DFT results

cubic tungsten [Im-3m], isolated 1.12 nm thick (110) slab, number of atomic layers: 5, T: 300 K, transport axis: [1-1-1] by PBEsol on rescaled r²SCAN geometries (remark: not checked against measurements) -> ballistic electrical conductance per unit transverse length 17.7 G₀/nm, conductance per unit cross-section in the ballistic limit 1.23 ×10¹⁵ S/m², ratio of ballistic conductance per cross-sectional area to that of the bulk 1.29, electrical conductivity normalized to the bulk value for the same constant relaxation time 1.00
cubic copper [Fm-3m], isolated 0.62 nm thick (111) slab, thickness: 3 atomic layers, top-side adsorbate: ordered Cl at 9 atoms/nm², temperature: 300 K, transport direction: [10-1] by PBEsol on rescaled r²SCAN geometries (remark: not checked against measurements; the adsorbed atoms are so close that they probably repel and overlap) -> ballistic conductance per unit width at E − EF = -0.2 eV 7.21 G₀/nm, ballistic conductance per unit width at E − EF = -0.1 eV 6.97 G₀/nm, ballistic conductance per unit width at E − EF = +0.1 eV 7.65 G₀/nm, ballistic conductance per unit width at E − EF = +0.2 eV 8.00 G₀/nm
cubic nickel monoaluminide [Pm-3m], isolated 1.29 nm thick (100) slab, 9-atomic-layer slab, Al termination on both surfaces, ordered F overlayer adsorbed on the upper one at a coverage of 6.1 atoms/nm², 300 K, current ∥ [010] by RPBE on rescaled r²SCAN geometries (remark: not checked against measurements) -> ballistic electrical conductance per unit transverse length 16.1 G₀/nm, conductance per unit cross-section in the ballistic limit 0.951 ×10¹⁵ S/m², ratio of ballistic conductance per cross-sectional area to that of the bulk 0.985, electrical conductivity normalized to the bulk value for the same constant relaxation time 0.887, ballistic conductance ratio G/G_clean (same crystallographic direction) 0.995
hexagonal ruthenium [P6_3/mmc], isolated 1.17 nm thick (10-10) slab, 10 atomic layers, both surfaces Ru-terminated and cleaved 0.78 Å above the next layer, T = 300 K, transport along [0001] by RPBE on rescaled r²SCAN geometries (remark: not checked against measurements; functionals differ widely on its moments) -> ballistic electrical conductance per unit transverse length 16.7 G₀/nm, conductance per unit cross-section in the ballistic limit 1.09 ×10¹⁵ S/m², ratio of ballistic conductance per cross-sectional area to that of the bulk 0.663, electrical conductivity normalized to the bulk value for the same constant relaxation time 0.372, relative contribution of the majority spin channel to the total ballistic conductance 53 %
VSi2 [P6222], free-standing 0.63 nm thick (0001) film, 3 atomic layers, 300 K, current along [10-10] by r²SCAN (remark: not checked against measurements; magnetic here, unlike the bulk, perhaps spuriously) -> ballistic electrical conductance per unit transverse length 2.30 G₀/nm, conductance per unit cross-section in the ballistic limit 0.281 ×10¹⁵ S/m², ratio of ballistic conductance per cross-sectional area to that of the bulk 0.700, electrical conductivity normalized to the bulk value for the same constant relaxation time 1.06, relative contribution of the majority spin channel to the total ballistic conductance 36 %
Ir [Fm-3m], free-standing 1.11 nm thick (111) film, 5 atomic layers, with 7.8 N atoms/nm² adsorbed in an ordered layer on the top face, 300 K, current along [10-1] by PBEsol + non-self-consistent spin-orbit coupling on rescaled r²SCAN geometries (remark: not checked against measurements) -> ballistic electrical conductance per unit transverse length 18.3 G₀/nm, conductance per unit cross-section in the ballistic limit 1.28 ×10¹⁵ S/m², ratio of ballistic conductance per cross-sectional area to that of the bulk 0.661, electrical conductivity normalized to the bulk value for the same constant relaxation time 0.405, ballistic conductance ratio G/G_clean (same crystallographic direction) 0.723
orthorhombic rhodium silicide [Pnma], isolated 0.64 nm thick (001) slab, 8-atomic-layer slab, both surfaces Si-terminated, unrelaxed spacing of 0.93 Å to the subsurface Rh layer, T = 300 K, transport along [010] by r²SCAN (remark: not checked against measurements) -> ballistic electrical conductance per unit transverse length 4.25 G₀/nm, conductance per unit cross-section in the ballistic limit 0.517 ×10¹⁵ S/m², ratio of ballistic conductance per cross-sectional area to that of the bulk 1.37, electrical conductivity normalized to the bulk value for the same constant relaxation time 1.44
cubic titanium nitride [Fm-3m], isolated 0.21 nm thick (100) slab, 1 monolayer, 300 K, transport along [001] by r²SCAN (remark: not checked against measurements; magnetic here, unlike the bulk, perhaps spuriously; another spin state competes) -> ballistic electrical conductance per unit transverse length 1.08 G₀/nm, conductance per unit cross-section in the ballistic limit 0.395 ×10¹⁵ S/m², ratio of ballistic conductance per cross-sectional area to that of the bulk 0.351, electrical conductivity normalized to the bulk value for the same constant relaxation time 0.238, relative contribution of the majority spin channel to the total ballistic conductance 75 %
cubic rhodium [Fm-3m], isolated 0.94 nm thick (110) slab, number of atomic layers: 7, T: 300 K, transport axis: [1-10] by PBEsol + non-self-consistent spin-orbit coupling on rescaled r²SCAN geometries (remark: not checked against measurements; functionals differ widely on its moments) -> ballistic electrical conductance per unit transverse length 20.5 G₀/nm, conductance per unit cross-section in the ballistic limit 1.70 ×10¹⁵ S/m², ratio of ballistic conductance per cross-sectional area to that of the bulk 0.744, electrical conductivity normalized to the bulk value for the same constant relaxation time 0.520
cubic cobalt disilicide [Fm-3m], isolated 1.24 nm thick (100) slab, 9-atomic-layer slab, Si termination on both surfaces, ordered H overlayer adsorbed on the upper one at a coverage of 7.1 atoms/nm², 300 K, current ∥ [001] by RPBE on rescaled r²SCAN geometries (remark: not checked against measurements) -> ballistic conductance per unit width at E − EF = -0.2 eV 12.2 G₀/nm, ballistic conductance per unit width at E − EF = -0.1 eV 12.1 G₀/nm, ballistic conductance per unit width at E − EF = +0.1 eV 11.3 G₀/nm, ballistic conductance per unit width at E − EF = +0.2 eV 10.5 G₀/nm
NiSi [Pnma], free-standing 1.28 nm thick (100) film, 20 atomic layers, both faces Si-terminated and cut 0.87 Å above the next Ni layer, 300 K, current along [010] by r²SCAN (remark: not checked against measurements) -> ballistic electrical conductance per unit transverse length 8.52 G₀/nm, conductance per unit cross-section in the ballistic limit 0.516 ×10¹⁵ S/m², ratio of ballistic conductance per cross-sectional area to that of the bulk 0.911, electrical conductivity normalized to the bulk value for the same constant relaxation time 0.595
CoSi [P213], free-standing 1.1 nm thick (100) film, 20 atomic layers, both faces Co/Si-terminated and cut 0.87 Å above the next Co/Si layer, with 5.2 H atoms/nm² adsorbed in an ordered layer on the top face, 300 K, current along the less conductive in-plane <100> axis by r²SCAN (remark: not checked against measurements; magnetic here, unlike the bulk, perhaps spuriously; functionals differ widely on its moments) -> ballistic conductance per unit width at E − EF = -0.2 eV 3.02 G₀/nm, ballistic conductance per unit width at E − EF = -0.1 eV 2.12 G₀/nm, ballistic conductance per unit width at E − EF = +0.1 eV 2.41 G₀/nm, ballistic conductance per unit width at E − EF = +0.2 eV 2.88 G₀/nm
cubic ruthenium aluminide [Pm-3m], isolated 1.94 nm thick (100) slab, conduction along [011] at 300 K, 13 layers of atoms, each face ending in aluminum by r²SCAN (remark: not checked against measurements) -> ballistic conductance per unit width at E − EF = -0.2 eV 30.4 G₀/nm, ballistic conductance per unit width at E − EF = -0.1 eV 27.7 G₀/nm, ballistic conductance per unit width at E − EF = +0.1 eV 23.1 G₀/nm, ballistic conductance per unit width at E − EF = +0.2 eV 19.9 G₀/nm
cubic molybdenum [Im-3m], isolated 1.37 nm thick (111) slab, number of atomic layers: 15, T: 300 K, transport axis: [10-1] by RPBE on rescaled r²SCAN geometries (remark: not checked against measurements) -> ballistic conductance per unit width at E − EF = -0.2 eV 10.9 G₀/nm, ballistic conductance per unit width at E − EF = -0.1 eV 9.77 G₀/nm, ballistic conductance per unit width at E − EF = +0.1 eV 7.84 G₀/nm, ballistic conductance per unit width at E − EF = +0.2 eV 7.63 G₀/nm
hexagonal molybdenum phosphide [P-6m2], isolated 0.48 nm thick (0001) slab, conduction along [1-100] at 300 K, 3 layers of atoms, each face ending in molybdenum by PBEsol on rescaled r²SCAN geometries (remark: not checked against measurements) -> ballistic conductance per unit width at E − EF = -0.2 eV 8.65 G₀/nm, ballistic conductance per unit width at E − EF = -0.1 eV 7.71 G₀/nm, ballistic conductance per unit width at E − EF = +0.1 eV 7.90 G₀/nm, ballistic conductance per unit width at E − EF = +0.2 eV 8.36 G₀/nm
orthorhombic Ru2Si [Pnma], isolated 0.4 nm thick (010) slab, number of atomic layers: 2, T: 300 K, transport axis: [001] by RPBE on rescaled r²SCAN geometries (remark: not checked against measurements; very sensitive to the Fermi level) -> ballistic electrical conductance per unit transverse length 1.80 G₀/nm, conductance per unit cross-section in the ballistic limit 0.345 ×10¹⁵ S/m², ratio of ballistic conductance per cross-sectional area to that of the bulk 0.647, electrical conductivity normalized to the bulk value for the same constant relaxation time 0.496
RhAl [Pm-3m], free-standing 0.63 nm thick (110) film, 3 atomic layers, with 8 O atoms/nm² adsorbed in an ordered layer on the top face, 300 K, current along [1-10] by PBEsol on rescaled r²SCAN geometries (remark: not checked against measurements) -> ballistic electrical conductance per unit transverse length 3.10 G₀/nm, conductance per unit cross-section in the ballistic limit 0.381 ×10¹⁵ S/m², ratio of ballistic conductance per cross-sectional area to that of the bulk 0.901, electrical conductivity normalized to the bulk value for the same constant relaxation time 0.305, ballistic conductance ratio G/G_clean (same crystallographic direction) 0.567
cubic gold [Fm-3m], isolated 3.1 nm thick (100) slab, number of atomic layers: 15, T: 300 K, transport axis: [001] by r²SCAN (remark: not checked against measurements) -> ballistic conductance per unit width at E − EF = -0.2 eV 32.5 G₀/nm, ballistic conductance per unit width at E − EF = -0.1 eV 33.0 G₀/nm, ballistic conductance per unit width at E − EF = +0.1 eV 33.1 G₀/nm, ballistic conductance per unit width at E − EF = +0.2 eV 33.4 G₀/nm
cubic AlPt [P2_13], isolated 0.69 nm thick (110) slab, 12 atomic layers, Al termination top and bottom, bulk-truncated d12 = 0.65 Å to the mixed Al/Pt layer, 300 K, I ∥ [001] by PBEsol + non-self-consistent spin-orbit coupling on rescaled r²SCAN geometries (remark: not checked against measurements) -> ballistic conductance per unit width at E − EF = -0.2 eV 4.27 G₀/nm, ballistic conductance per unit width at E − EF = -0.1 eV 4.11 G₀/nm, ballistic conductance per unit width at E − EF = +0.1 eV 4.16 G₀/nm, ballistic conductance per unit width at E − EF = +0.2 eV 3.58 G₀/nm
cubic platinum [Fm-3m], isolated 0.9 nm thick (111) slab, number of atomic layers: 4, T: 300 K, transport axis: [10-1] by PBEsol + non-self-consistent spin-orbit coupling (remark: not checked against measurements) -> ballistic electrical conductance per unit transverse length 19.8 G₀/nm, conductance per unit cross-section in the ballistic limit 1.70 ×10¹⁵ S/m², ratio of ballistic conductance per cross-sectional area to that of the bulk 0.962, electrical conductivity normalized to the bulk value for the same constant relaxation time 0.837
hexagonal osmium [P6_3/mmc], isolated 0.69 nm thick (11-20) slab, number of atomic layers: 5, T: 300 K, transport axis: [1-100] by r²SCAN (remark: not checked against measurements) -> ballistic conductance per unit width at E − EF = -0.2 eV 6.62 G₀/nm, ballistic conductance per unit width at E − EF = -0.1 eV 7.79 G₀/nm, ballistic conductance per unit width at E − EF = +0.1 eV 8.03 G₀/nm, ballistic conductance per unit width at E − EF = +0.2 eV 7.36 G₀/nm
hexagonal palladium silicide [P-62m], isolated 0.55 nm thick (0001) slab, [11-20] transport at 300 K, slab of 3 atomic layers, each face cut at a mixed Pd–Si layer 1.75 Å above the next such layer by PBEsol + non-self-consistent spin-orbit coupling on rescaled r²SCAN geometries (remark: not checked against measurements) -> ballistic conductance per unit width at E − EF = -0.2 eV 2.63 G₀/nm, ballistic conductance per unit width at E − EF = -0.1 eV 3.37 G₀/nm, ballistic conductance per unit width at E − EF = +0.1 eV 6.34 G₀/nm, ballistic conductance per unit width at E − EF = +0.2 eV 6.22 G₀/nm
Al3Sc [Pm-3m], free-standing 1.02 nm thick (100) film, 5 atomic layers, both faces Al-terminated, with 6 N atoms/nm² adsorbed in an ordered layer on the top face, 300 K, current along [011] by r²SCAN (remark: not checked against measurements) -> ballistic conductance per unit width at E − EF = -0.2 eV 7.64 G₀/nm, ballistic conductance per unit width at E − EF = -0.1 eV 6.79 G₀/nm, ballistic conductance per unit width at E − EF = +0.1 eV 5.17 G₀/nm, ballistic conductance per unit width at E − EF = +0.2 eV 4.90 G₀/nm
tetragonal niobium arsenide [I4_1md], isolated 1.77 nm thick (001) slab, non-symmetric slab, 12 layers of atoms, niobium-terminated upper face decorated with ordered hydrogen adatoms (8.3 nm⁻²), at 300 K, current parallel to the more resistive <100> axis in the film plane by PBEsol + non-self-consistent spin-orbit coupling on rescaled r²SCAN geometries (remark: not checked against measurements; functionals differ widely on its moments) -> ballistic conductance per unit width at E − EF = -0.2 eV 7.75 G₀/nm, ballistic conductance per unit width at E − EF = -0.1 eV 7.64 G₀/nm, ballistic conductance per unit width at E − EF = +0.1 eV 4.49 G₀/nm, ballistic conductance per unit width at E − EF = +0.2 eV 3.20 G₀/nm
cubic niobium [Im-3m], isolated 0.48 nm thick (111) slab, number of atomic layers: 5, T: 300 K, transport axis: [1-21] by PBEsol + non-self-consistent spin-orbit coupling on rescaled r²SCAN geometries (remark: not checked against measurements) -> ballistic electrical conductance per unit transverse length 4.05 G₀/nm, conductance per unit cross-section in the ballistic limit 0.662 ×10¹⁵ S/m², ratio of ballistic conductance per cross-sectional area to that of the bulk 0.344, electrical conductivity normalized to the bulk value for the same constant relaxation time 0.196
tetragonal tantalum arsenide [I4_1md], isolated 0.69 nm thick (100) slab, number of atomic layers: 4, T: 300 K, transport axis: [010] by PBEsol + non-self-consistent spin-orbit coupling on rescaled r²SCAN geometries (remark: not checked against measurements; very sensitive to the Fermi level) -> ballistic electrical conductance per unit transverse length 1.73 G₀/nm, conductance per unit cross-section in the ballistic limit 0.196 ×10¹⁵ S/m², ratio of ballistic conductance per cross-sectional area to that of the bulk 5.93, electrical conductivity normalized to the bulk value for the same constant relaxation time 3.07
hexagonal niobium disilicide [P6_222], isolated 0.66 nm thick (0001) slab, number of atomic layers: 3, T: 300 K, transport axis: [10-10] by PBEsol on rescaled r²SCAN geometries (remark: not checked against measurements) -> ballistic conductance per unit width at E − EF = -0.2 eV 5.22 G₀/nm, ballistic conductance per unit width at E − EF = -0.1 eV 4.51 G₀/nm, ballistic conductance per unit width at E − EF = +0.1 eV 4.96 G₀/nm, ballistic conductance per unit width at E − EF = +0.2 eV 4.68 G₀/nm
MoSi2 [I4/mmm], free-standing 1.95 nm thick (001) film, 15 atomic layers, both faces Si-terminated and cut 1.29 Å above the next Mo layer, 300 K, current along [010] by r²SCAN (remark: not checked against measurements) -> ballistic electrical conductance per unit transverse length 4.91 G₀/nm, conductance per unit cross-section in the ballistic limit 0.195 ×10¹⁵ S/m², ratio of ballistic conductance per cross-sectional area to that of the bulk 1.80, electrical conductivity normalized to the bulk value for the same constant relaxation time 1.64
cubic nickel disilicide [Fm-3m], isolated 0.62 nm thick (111) slab, 6-atomic-layer slab, both surfaces Si-terminated, unrelaxed spacing of 0.78 Å to the subsurface Ni layer, ordered F adlayer (8 atoms/nm²) on the top surface, T = 300 K, transport along [10-1] by PBEsol on rescaled r²SCAN geometries (remark: not checked against measurements) -> ballistic conductance per unit width at E − EF = -0.2 eV 7.42 G₀/nm, ballistic conductance per unit width at E − EF = -0.1 eV 6.93 G₀/nm, ballistic conductance per unit width at E − EF = +0.1 eV 3.97 G₀/nm, ballistic conductance per unit width at E − EF = +0.2 eV 3.46 G₀/nm
TiSi2 [Fddd], free-standing 1.07 nm thick (001) film, with a the shortest axis and c the longest, 5 atomic layers, with 5.1 H atoms/nm² adsorbed in an ordered layer on the top face, 300 K, current along [100] by RPBE on rescaled r²SCAN geometries (remark: not checked against measurements) -> ballistic conductance per unit width at E − EF = -0.2 eV 7.01 G₀/nm, ballistic conductance per unit width at E − EF = -0.1 eV 6.67 G₀/nm, ballistic conductance per unit width at E − EF = +0.1 eV 6.24 G₀/nm, ballistic conductance per unit width at E − EF = +0.2 eV 7.64 G₀/nm
tetragonal copper dialuminide [I4/mcm], isolated 1.12 nm thick (101) slab, 18-atomic-layer slab, both surfaces Al-terminated, unrelaxed spacing of 0.34 Å to the subsurface Cu layer, T = 300 K, transport along [010] by r²SCAN (remark: not checked against measurements; partly reconstructed from the ideal cut) -> ballistic conductance per unit width at E − EF = -0.2 eV 9.01 G₀/nm, ballistic conductance per unit width at E − EF = -0.1 eV 8.51 G₀/nm, ballistic conductance per unit width at E − EF = +0.1 eV 9.00 G₀/nm, ballistic conductance per unit width at E − EF = +0.2 eV 9.37 G₀/nm